First-principles data

| Formula | Symmetry | Method | Magnetic moment per atom [μB per atom] |
|---|---|---|---|
| Li<sub>2</sub>AuBi | No. 216 | PBE | 0.00 |